Simulation summary

formula & symmetry & system & functional & density of states within about 0.4 eV of the Fermi level [states/eV per atom] \\
\hline
VRh₆Ga & P4/mmm & neutral rhodium vacancy (Vac(Rh)) (next to 2 Ga, 8 Rh and 2 V), 32-atom cell & SG4 & 0.971 \\